Computed values

Co/Si-terminated CoSi(100) with one Si atom 3.0 Å below the surface replaced by Ti / rev-vdW-DF2 (remark: this method missed its lab check on pure metals; the clean slab may be magnetic) / energy to replace one silicon atom with titanium using the elemental solids as reservoirs: 0.09 eV